Relaxed structures from a DFT study of a regular Al-O bond near the interface of Al2O3 on Ge(001)

They can include metastable forms and reference structures, such as a clean host or a free molecule. Learned potentials proposed many of the starting structures, and made any amorphous part.

A reaction's end (Al52Ge96H6O91), relaxed in r2SCAN:
245
Lattice="11.3521 0 0 0 11.3521 0 0.9681 0.4424 29.8057" pbc="T T T"
O 8.523 8.747 0.083
Ge 5.024 10.575 0.429
Ge 2.062 1.959 0.526
Ge 4.398 4.231 0.48
Ge 7.482 1.425 0.688
Ge 10.599 4.885 0.739
Ge 1.08 6.546 0.814
Ge 7.463 7.447 0.84
Ge 9.879 9.71 0.877
Ge 3.363 0.329 1.896
Ge 5.984 2.944 1.916
Ge 0.307 3.044 1.924
Ge 3.087 5.75 1.954
Ge 5.841 8.809 1.986
Ge 8.858 5.865 2.109
Ge 0.249 8.482 2.072
Ge 8.785 0.075 2.19
Ge 1.766 10.134 3.221
Ge 4.477 7.264 3.337
Ge 10.295 1.565 3.391
Ge 7.349 4.42 3.372
Ge 4.649 1.607 3.502
Ge 1.773 4.318 3.467
Ge 7.349 10.014 3.544
Ge 10.201 7.244 3.627
Ge 0.379 0.15 4.781
Ge 8.816 2.991 4.784
Ge 5.949 5.869 4.784
Ge 3.097 8.699 4.764
Ge 6.001 0.147 4.91
Ge 3.179 2.961 4.908
Ge 0.332 5.762 4.872
Ge 8.788 8.664 4.978
Ge 1.714 7.261 6.24
Ge 4.538 10.071 6.24
Ge 1.753 1.536 6.29
Ge 7.436 1.583 6.275
Ge 4.577 4.444 6.26
Ge 10.234 4.377 6.256
Ge 7.361 7.218 6.308
Ge 10.271 10.124 6.258
Ge 3.169 0.122 7.694
Ge 8.862 0.18 7.694
Ge 0.303 2.973 7.672
Ge 5.999 3.01 7.671
Ge 8.827 5.803 7.677
Ge 3.15 5.857 7.666
Ge 0.297 8.666 7.672
Ge 5.954 8.677 7.681
Ge 4.589 1.568 9.103
Ge 10.265 1.585 9.125
Ge 1.728 4.417 9.084
Ge 7.429 4.397 9.098
Ge 10.229 7.24 9.111
Ge 4.551 7.267 9.095
Ge 1.735 10.069 9.077
Ge 7.405 10.099 9.087
Ge 0.365 0.163 10.481
Ge 6.033 0.182 10.546
Ge 3.122 2.962 10.505
Ge 8.832 2.991 10.533
Ge 11.674 5.831 10.536
Ge 6.007 5.852 10.452
Ge 3.124 8.665 10.506
Ge 8.802 8.672 10.521
Ge 4.586 4.428 11.815
Ge 7.354 7.248 11.942
Ge 4.535 10.102 11.883
Ge 10.271 10.136 11.851
Ge 1.726 1.541 11.995
Ge 7.47 1.59 12.012
Ge 10.276 4.371 11.953
Ge 1.725 7.282 11.974
Ge 5.976 3.092 13.297
Ge 3.198 5.792 13.271
Ge 8.841 5.828 13.3
Ge 5.884 8.689 13.319
Ge 11.637 8.779 13.334
Ge 9.027 0.201 13.382
Ge 11.593 2.877 13.445
Ge 3.177 11.466 13.402
Ge 7.428 10.14 14.536
Ge 1.813 4.328 14.646
Ge 4.702 1.554 14.717
Ge 10.2 7.336 14.676
Ge 7.491 4.381 14.764
Ge 4.476 7.224 14.788
Ge 1.659 10.15 14.892
Ge 10.173 1.657 15.156
Ge 11.706 5.851 15.82
Ge 6.568 0.577 15.903
O 4.655 10.023 15.876
Ge 6.285 6.088 15.989
Ge 8.559 8.618 16.015
Ge 3.124 2.806 16.109
Ge 2.718 8.339 16.194
Ge 7.982 2.545 16.355
H 4.133 10.617 16.428
Ge 0.596 0.402 16.573
H 5.288 9.594 16.56
O 7.519 7.25 16.667
O 1.353 7.049 16.848
H 10.948 5.108 16.935
O 1.803 1.88 17.107
H 6.207 11.604 17.343
O 6.382 3.173 17.367
O 8.996 9.607 17.373
O 3.585 3.562 17.654
O 5.78 5.883 17.72
O 3.122 8.942 17.762
O 5.987 9.035 17.823
O 8.699 2.329 18.059
O 11.767 10.882 18.067
Al 5.252 4.252 18.391
Al 6.534 7.441 18.482
Al 1.838 3.126 18.577
Al 0.939 6.704 18.598
O 1.658 5.055 18.814
Al 4.511 9.037 18.758
Al 7.018 2.394 18.95
O 11.403 3.012 18.994
Al 8.563 9.426 19.051
O 5.743 1.248 19.166
O 10.677 6.152 19.316
O 8.079 7.718 19.342
O 1.215 8.175 19.407
Al 11.786 9.719 19.415
Al 9.84 2.189 19.534
O 6.589 3.926 19.742
O 5.092 7.676 19.685
O 4.353 4.776 19.827
O 10.13 9.143 19.866
O 4.38 10.368 19.922
Al 11.172 4.538 20.035
O 7.65 10.607 19.984
O 2.485 2.999 20.234
Al 5.961 11.252 20.155
O 8.059 1.854 20.334
Al 2.695 4.915 20.342
Al 9.784 7.397 20.337
O 10.207 0.659 20.55
O 9.741 3.696 20.682
O 1.348 10.687 20.717
Al 5.597 4.399 21.139
O 2.964 6.537 21.136
Al 3.075 10.469 21.136
O 1.03 4.967 21.273
Al 4.523 7.462 21.354
Al 8.435 11.653 21.357
Al 11.568 0.426 21.649
Al 8.365 3.093 21.592
O 11.108 7.342 21.731
O 5.624 6.071 21.761
O 8.732 6.939 21.78
Al 2.706 2.37 21.877
Al 1.367 6.624 21.908
O 6.263 11.517 21.929
O 3.443 0.645 22.03
O 3.488 8.977 22.033
O 4.558 3.26 22.067
O 6.211 8.462 22.153
O 0.941 1.873 22.318
Al 7.049 6.93 22.296
O 7.25 4.19 22.353
O 8.763 1.647 22.572
O 8.46 10.306 22.668
Al 4.928 0.608 23.039
Al 9.978 7.064 23.061
Al 6.743 9.816 23.137
O 11.239 10.867 23.154
O 2.558 3.233 23.496
O 1.67 6.719 23.579
Al 4.282 3.443 23.816
Al 3.842 9.065 23.78
O 5.112 10.379 23.846
Al 0.875 2.675 24.047
O 7.416 6.416 23.961
Al 9.728 10.223 23.967
Al 7.102 4.556 24.112
O 10.353 5.757 24.233
O 9.956 8.428 24.177
O 4.829 1.814 24.314
Al 8.843 1.812 24.285
O 10.274 2.868 24.427
O 4.428 7.584 24.383
O 5.294 4.757 24.53
O 7.357 2.738 24.593
O 2.575 10.012 24.645
Al 1.024 10.893 24.556
Al 12.105 5.91 24.714
O 7.122 9.094 24.856
O 1.298 1.214 25.048
O 9.003 11.543 24.994
O 0.854 4.223 25.175
Al 9.919 4.375 25.397
Al 4.891 6.327 25.441
Al 7.644 7.444 25.387
O 11.203 10.037 25.582
O 8.142 4.691 25.689
Al 10.707 8.235 25.945
Al 5.165 1.452 26.058
O 12.002 6.955 26.141
O 6.567 11.71 26.193
Al 6.414 9.954 26.296
Al 7.291 3.222 26.351
O 9.04 7.617 26.428
Al 3.225 10.133 26.374
O 3.711 0.564 26.458
O 6.333 6.865 26.473
O 2.756 3.082 26.647
Al 2.112 1.426 26.75
O 3.759 5.863 26.716
Al 8.385 11.659 26.743
O 5.639 2.963 26.831
O 8.497 2.126 26.937
Al 0.903 3.823 26.955
O 2.74 8.489 26.961
O 4.862 9.58 26.955
O 10.441 4.033 27.05
O 1.684 10.958 27.228
Al 2.131 6.814 27.269
O 7.911 9.942 27.34
Al 11.26 10.551 27.441
O 11.933 2.15 27.488
Al 3.459 4.329 27.61
O 9.981 11.724 27.573
O 10.713 8.885 27.663
Al 10.137 2.256 27.771
O 1.768 5.068 27.866
Al 8.983 8.649 27.963
Al 6.396 6.81 28.283
Al 3.873 8.595 28.431
O 6.243 5.172 28.87
O 8 7.444 28.914
H 5.542 10.527 28.885
O 2.606 1.354 28.999
O 2.548 7.306 28.971
Al 2.13 11.034 28.999
O 5.246 7.779 29.066
H 10.981 5.057 29.173
O 11.765 10.786 29.304
O 9.623 2.586 29.439
O 3.955 3.767 29.365
O 3.292 9.908 29.446
O 7.326 0.744 29.668

A reaction's end (Al52Ge96H6O91), relaxed in r2SCAN:
245
Lattice="11.3521 0 0 0 11.3521 0 0.9681 0.4424 29.8057" pbc="T T T"
O 8.508 8.775 0.088
Ge 5.042 10.559 0.435
Ge 2.087 1.957 0.502
Ge 4.421 4.233 0.455
Ge 7.493 1.413 0.714
Ge 10.615 4.872 0.73
Ge 1.092 6.537 0.81
Ge 7.471 7.445 0.829
Ge 9.883 9.716 0.879
Ge 3.371 0.313 1.883
Ge 5.991 2.938 1.91
Ge 0.321 3.023 1.904
Ge 3.103 5.734 1.941
Ge 5.851 8.79 1.992
Ge 8.869 5.852 2.092
Ge 0.256 8.47 2.061
Ge 8.791 0.057 2.211
Ge 1.779 10.112 3.211
Ge 4.491 7.237 3.333
Ge 10.318 1.544 3.384
Ge 1.79 4.292 3.448
Ge 7.366 4.402 3.362
Ge 4.66 1.586 3.491
Ge 10.216 7.223 3.614
Ge 7.363 9.982 3.552
Ge 0.395 0.122 4.773
Ge 8.833 2.964 4.771
Ge 5.961 5.838 4.779
Ge 3.108 8.668 4.754
Ge 6.011 0.12 4.901
Ge 3.189 2.933 4.897
Ge 0.348 5.734 4.856
Ge 8.805 8.629 4.976
Ge 10.254 4.343 6.242
Ge 1.733 7.224 6.23
Ge 4.553 10.033 6.229
Ge 10.289 10.09 6.25
Ge 1.77 1.501 6.28
Ge 7.455 1.547 6.263
Ge 4.591 4.406 6.252
Ge 7.38 7.178 6.299
Ge 8.877 0.139 7.688
Ge 0.319 2.934 7.661
Ge 6.013 2.965 7.659
Ge 8.834 5.746 7.664
Ge 3.168 5.816 7.661
Ge 0.311 8.622 7.659
Ge 5.976 8.638 7.665
Ge 3.184 11.433 7.681
Ge 4.613 1.512 9.089
Ge 10.281 1.546 9.117
Ge 7.441 4.338 9.095
Ge 1.75 4.365 9.077
Ge 4.598 7.209 9.081
Ge 10.238 7.184 9.081
Ge 1.752 10.023 9.06
Ge 7.42 10.054 9.083
Ge 3.158 2.907 10.491
Ge 8.831 2.925 10.537
Ge 6.031 5.783 10.466
Ge 11.669 5.769 10.509
Ge 3.174 8.622 10.459
Ge 8.802 8.589 10.496
Ge 0.377 11.467 10.466
Ge 6.055 11.491 10.55
Ge 4.632 4.329 11.836
Ge 10.262 10.068 11.797
Ge 10.248 4.335 11.943
Ge 1.769 7.225 11.878
Ge 4.565 10.042 11.873
Ge 1.76 1.486 11.974
Ge 7.395 7.162 11.963
Ge 7.467 1.547 12.053
Ge 3.187 5.713 13.191
Ge 11.717 8.746 13.2
Ge 5.903 8.6 13.302
Ge 11.594 2.832 13.377
Ge 5.999 3.031 13.412
Ge 8.832 5.723 13.386
Ge 3.246 11.444 13.393
Ge 8.965 11.394 13.367
Ge 1.812 4.256 14.589
Ge 10.367 7.288 14.557
Ge 7.336 10.074 14.63
Ge 4.527 7.058 14.719
Ge 4.809 1.385 14.83
Ge 1.714 10.082 14.796
Ge 10.308 1.421 15.013
Ge 7.511 4.278 14.961
Ge 11.815 5.84 15.823
Ge 8.807 8.593 15.911
Ge 3.087 2.696 16.016
Ge 2.795 8.291 16.045
Ge 6.385 6.175 16.13
Ge 8.305 2.224 16.171
Ge 6.511 0.367 16.34
Ge 0.688 0.297 16.526
O 8.183 6.889 16.601
H 6.161 8.941 16.617
O 1.52 7.022 16.848
O 5.91 8.045 16.878
H 11.032 5.178 16.971
O 1.792 1.801 17.072
O 3.321 9.308 17.346
O 9.052 9.533 17.356
O 3.401 3.616 17.543
O 6.08 3.142 17.579
H 8.197 7.028 17.609
O 5.812 5.886 17.821
O 8.74 2.45 17.941
O 11.738 10.897 18.062
Al 4.993 4.318 18.199
Al 1.832 3.111 18.547
Al 1.095 6.727 18.618
Al 6.174 7.662 18.656
O 6.024 9.595 18.744
H 5.042 1.216 18.781
Al 4.258 9.318 18.767
Al 7.071 2.481 18.877
O 1.739 5.069 18.879
O 11.431 3.028 18.967
Al 8.561 9.326 19.032
O 7.886 7.66 19.108
O 5.866 1.135 19.267
O 1.391 8.28 19.284
O 10.832 6.186 19.378
Al 11.808 9.744 19.398
Al 9.856 2.199 19.498
O 4.616 7.763 19.565
O 4.438 4.689 19.795
O 10.182 9.022 19.816
O 4.094 10.612 19.915
Al 6.075 10.868 20.043
O 8.16 1.761 20.136
O 6.88 3.785 20.092
Al 11.206 4.509 20.058
O 7.882 10.572 20.056
O 2.525 2.932 20.203
Al 2.765 4.823 20.379
Al 10.073 7.379 20.477
O 10.275 0.703 20.572
O 9.717 3.72 20.609
O 1.278 10.675 20.771
Al 5.652 4.452 21.161
O 2.978 6.429 21.213
Al 2.983 10.526 21.228
Al 8.528 0.356 21.304
Al 8.152 3.216 21.341
O 1.066 4.835 21.332
Al 4.435 7.507 21.328
O 5.669 6.188 21.575
Al 11.573 0.46 21.695
O 8.807 7.034 21.726
O 6.174 11.372 21.84
Al 2.659 2.4 21.918
O 11.232 7.273 21.878
O 3.469 8.999 22.049
O 3.363 0.687 22.13
O 4.498 3.403 22.06
Al 1.435 6.426 22.064
O 6.253 8.523 22.055
Al 7.092 6.979 22.23
O 0.914 1.924 22.344
O 7.27 4.339 22.423
O 8.553 1.782 22.454
O 8.484 10.4 22.686
Al 4.921 0.604 22.999
Al 9.947 7.076 23.13
Al 6.748 9.889 23.067
O 11.233 10.913 23.19
O 2.547 3.249 23.544
O 1.809 6.548 23.705
Al 4.279 3.498 23.819
Al 3.853 9.103 23.795
O 7.489 6.513 23.919
O 5.109 10.408 23.863
Al 9.713 10.287 24.006
Al 0.848 2.697 24.079
O 4.862 1.855 24.249
Al 8.779 1.887 24.161
Al 7.127 4.628 24.15
O 9.962 8.475 24.185
O 10.357 5.783 24.282
O 4.47 7.617 24.339
O 10.238 2.889 24.395
O 5.303 4.825 24.515
O 7.343 2.802 24.637
O 2.557 10.021 24.649
Al 1.014 10.924 24.588
Al 12.092 5.902 24.808
O 7.13 9.169 24.821
O 8.984 11.656 24.971
O 1.271 1.241 25.081
O 12.148 4.21 25.229
Al 9.914 4.365 25.422
Al 4.884 6.372 25.431
Al 7.638 7.529 25.366
O 11.169 10.083 25.598
O 8.142 4.747 25.722
Al 5.145 1.504 26.01
Al 10.695 8.279 25.97
O 6.55 0.428 26.177
O 11.988 6.996 26.185
Al 6.409 10.023 26.26
O 3.701 0.595 26.414
Al 7.264 3.276 26.387
O 6.334 6.912 26.444
O 9.023 7.684 26.426
Al 3.229 10.159 26.373
O 2.738 3.095 26.643
O 3.768 5.884 26.706
Al 8.365 11.745 26.727
Al 2.108 1.443 26.773
O 5.57 3.037 26.797
O 2.766 8.499 26.949
O 4.871 9.622 26.942
Al 0.903 3.824 27.005
O 8.428 2.188 27.061
O 10.428 4.031 27.085
O 1.683 10.966 27.228
Al 2.147 6.828 27.281
O 7.901 10.009 27.314
O 11.932 2.16 27.543
Al 11.244 10.601 27.453
O 9.967 0.422 27.555
Al 3.509 4.324 27.576
O 10.697 8.936 27.681
Al 10.119 2.284 27.814
O 1.796 5.082 27.867
Al 8.96 8.715 27.962
Al 6.404 6.831 28.257
Al 3.881 8.615 28.426
O 6.258 5.186 28.838
O 7.996 7.48 28.896
H 5.576 10.503 28.89
O 2.643 1.353 28.965
O 2.547 7.337 28.972
O 5.247 7.784 29.048
Al 2.129 11.043 29
H 10.995 5.05 29.164
O 3.983 3.763 29.346
O 11.76 10.827 29.311
O 3.295 9.922 29.443
O 9.667 2.578 29.505
O 7.343 0.732 29.686

A reaction's end (Al52Ge96H6O91), relaxed in r2SCAN:
245
Lattice="11.3521 0 0 0 11.3521 0 0.9681 0.4424 29.8057" pbc="T T T"
O 8.538 8.759 0.056
Ge 5.024 10.588 0.397
Ge 2.076 1.956 0.489
Ge 4.416 4.233 0.465
Ge 7.498 1.421 0.686
Ge 10.59 4.888 0.7
Ge 1.078 6.542 0.796
Ge 7.469 7.459 0.813
Ge 9.896 9.719 0.857
Ge 3.356 0.325 1.874
Ge 5.985 2.939 1.903
Ge 0.288 3.03 1.869
Ge 3.078 5.735 1.935
Ge 5.823 8.806 1.944
Ge 8.846 5.86 2.078
Ge 0.239 8.471 2.062
Ge 8.774 0.055 2.185
Ge 1.747 10.132 3.2
Ge 4.457 7.265 3.301
Ge 10.278 1.563 3.36
Ge 1.743 4.3 3.431
Ge 7.332 4.425 3.352
Ge 4.629 1.605 3.483
Ge 7.319 9.998 3.522
Ge 10.174 7.234 3.607
Ge 3.069 8.687 4.736
Ge 0.347 0.143 4.754
Ge 8.789 2.98 4.755
Ge 0.299 5.741 4.846
Ge 5.913 5.868 4.755
Ge 5.968 0.132 4.888
Ge 3.139 2.947 4.882
Ge 8.746 8.645 4.957
Ge 7.398 1.575 6.245
Ge 4.528 4.444 6.223
Ge 10.194 4.36 6.236
Ge 1.676 7.249 6.207
Ge 4.494 10.057 6.219
Ge 10.225 10.117 6.223
Ge 1.708 1.525 6.27
Ge 7.31 7.207 6.292
Ge 5.946 3.007 7.624
Ge 3.093 5.837 7.643
Ge 8.766 5.774 7.648
Ge 11.594 8.647 7.629
Ge 8.809 0.162 7.667
Ge 0.248 2.949 7.662
Ge 5.895 8.661 7.67
Ge 3.111 11.453 7.669
Ge 4.531 1.567 9.045
Ge 1.656 10.053 9.048
Ge 10.194 1.562 9.116
Ge 1.668 4.398 9.07
Ge 7.358 4.378 9.077
Ge 4.483 7.243 9.083
Ge 10.166 7.219 9.058
Ge 7.346 10.09 9.067
Ge 5.935 5.823 10.444
Ge 5.968 0.207 10.496
Ge 3.071 2.934 10.475
Ge 8.737 2.956 10.518
Ge 11.575 5.801 10.501
Ge 3.029 8.64 10.473
Ge 8.736 8.629 10.475
Ge 11.629 11.477 10.478
Ge 4.537 4.367 11.812
Ge 4.451 10.124 11.778
Ge 10.167 10.082 11.84
Ge 10.148 4.364 11.928
Ge 7.306 7.217 11.921
Ge 1.601 7.259 11.934
Ge 1.656 1.521 11.959
Ge 7.364 1.59 12.034
Ge 3.096 5.757 13.166
Ge 5.838 8.748 13.179
Ge 11.5 8.721 13.344
Ge 11.499 2.874 13.372
Ge 5.89 3.07 13.4
Ge 8.7 5.744 13.352
Ge 3.124 11.449 13.351
Ge 8.843 11.441 13.358
Ge 4.454 7.248 14.517
Ge 1.693 4.339 14.582
Ge 7.162 10.197 14.621
Ge 10.027 7.29 14.724
Ge 4.651 1.428 14.773
Ge 1.622 10.087 14.808
Ge 10.175 1.455 14.993
Ge 7.406 4.34 14.952
Ge 11.665 5.886 15.83
Ge 2.894 2.679 15.956
Ge 6.044 6.146 15.957
Ge 2.771 8.284 15.998
Ge 8.347 8.639 16.034
Ge 8.182 2.276 16.192
Ge 6.33 0.452 16.32
Ge 0.56 0.288 16.464
O 1.446 7.056 16.787
O 7.055 7.493 16.858
O 1.594 1.792 16.98
H 11.025 5.148 17.019
O 4.844 5.736 17.147
O 3.614 9.082 17.277
O 9.073 9.614 17.288
O 3.301 3.367 17.573
O 6.08 3.199 17.666
O 8.7 2.459 17.963
O 11.792 10.872 18.018
Al 4.789 4.263 18.062
H 8.162 5.794 18.547
Al 1.775 3.068 18.556
Al 1.128 6.742 18.576
O 6.312 9.478 18.592
Al 4.568 9.098 18.675
H 5.106 1.152 18.753
O 1.763 5.073 18.813
O 7.219 5.796 18.754
Al 6.762 7.65 18.752
Al 7.067 2.472 18.915
O 11.397 3.075 18.973
Al 8.9 9.551 19.018
O 1.593 8.272 19.213
O 5.914 1.092 19.271
O 10.846 6.254 19.337
H 7.091 4.969 19.398
O 8.387 7.902 19.414
Al 0.684 9.746 19.351
Al 9.862 2.237 19.531
O 5.059 7.616 19.525
O 4.473 4.64 19.749
O 10.44 9.177 19.845
O 4.328 10.399 19.839
Al 11.206 4.589 20.046
O 8.016 10.67 20
Al 6.217 10.793 19.963
O 6.932 3.823 20.132
O 8.175 1.816 20.198
O 2.516 2.94 20.201
Al 2.777 4.84 20.313
Al 9.954 7.49 20.388
O 10.329 0.761 20.583
O 9.725 3.79 20.618
O 1.456 10.721 20.696
O 3.048 6.466 21.104
Al 3.162 10.485 21.132
Al 5.618 4.411 21.169
Al 8.561 0.381 21.345
O 1.104 4.905 21.276
Al 4.573 7.467 21.26
Al 8.223 3.226 21.419
Al 11.668 0.429 21.646
O 5.694 6.107 21.656
O 8.853 6.945 21.793
O 11.261 7.342 21.771
O 6.309 11.33 21.791
Al 2.742 2.367 21.893
O 3.513 0.66 22.02
Al 1.481 6.524 21.955
O 6.35 8.45 22.043
O 3.584 8.96 21.992
O 4.554 3.314 22.054
O 1.009 1.876 22.338
Al 7.145 6.883 22.295
O 8.631 1.783 22.495
O 7.313 4.314 22.468
O 8.567 10.372 22.671
Al 5.04 0.572 22.946
Al 10.077 7.07 23.081
Al 6.839 9.826 23.05
O 11.328 10.87 23.143
O 2.614 3.219 23.526
O 1.815 6.602 23.611
Al 4.337 3.44 23.826
Al 3.927 9.07 23.752
O 5.196 10.368 23.802
O 7.459 6.45 23.985
Al 9.809 10.258 23.981
Al 0.922 2.67 24.067
O 4.938 1.797 24.227
Al 8.857 1.865 24.201
Al 7.16 4.589 24.192
O 10.041 8.448 24.17
O 10.424 5.766 24.251
O 10.313 2.875 24.401
O 4.513 7.594 24.352
O 5.331 4.77 24.538
O 2.643 10.003 24.617
Al 1.097 10.9 24.554
O 7.403 2.765 24.654
Al 0.819 5.889 24.747
O 7.195 9.122 24.813
O 9.071 11.616 24.962
O 1.342 1.214 25.068
O 0.884 4.204 25.199
Al 9.974 4.365 25.407
Al 4.937 6.345 25.433
Al 7.689 7.486 25.387
O 11.251 10.06 25.569
O 8.201 4.711 25.744
Al 10.76 8.248 25.942
Al 5.225 1.459 25.996
O 12.061 6.972 26.14
O 6.627 11.732 26.151
Al 6.475 9.98 26.25
O 3.767 0.572 26.402
Al 7.333 3.234 26.404
O 9.093 7.642 26.418
Al 3.297 10.135 26.35
O 6.375 6.892 26.465
O 2.796 3.082 26.639
O 3.808 5.872 26.708
Al 8.438 11.696 26.714
Al 2.174 1.423 26.769
O 5.649 2.976 26.803
O 2.816 8.488 26.943
O 4.932 9.598 26.931
O 8.507 2.14 27.038
Al 0.956 3.809 26.977
O 10.49 4.015 27.063
O 1.748 10.944 27.218
Al 2.187 6.817 27.265
O 7.968 9.969 27.302
Al 11.313 10.569 27.427
O 11.989 2.143 27.522
O 10.035 11.737 27.549
Al 3.526 4.323 27.585
O 10.764 8.905 27.655
Al 10.182 2.255 27.8
O 1.826 5.07 27.86
Al 9.027 8.677 27.951
Al 6.428 6.819 28.269
Al 3.912 8.598 28.431
H 5.563 10.56 28.838
O 2.685 1.336 28.947
O 6.264 5.176 28.852
O 8.028 7.46 28.883
O 2.561 7.331 28.963
Al 2.175 11.023 28.992
H 10.979 5.083 29.126
O 5.277 7.776 29.066
O 3.989 3.759 29.346
O 11.806 10.804 29.299
O 9.691 2.568 29.483
O 3.337 9.904 29.453
O 7.335 0.756 29.657
